LiSbTeO6 (space group P312), element: Li by vdW-DF-cx → binding energy of the most weakly bound Li atom 6.05 eV, voltage to remove the most loosely bound lithium atom 6.05 V, decrease in cell volume on removing the least strongly bound Li atom -5.5 Å3, change in total magnetization of the cell upon extraction of one lithium atom 1 μ_B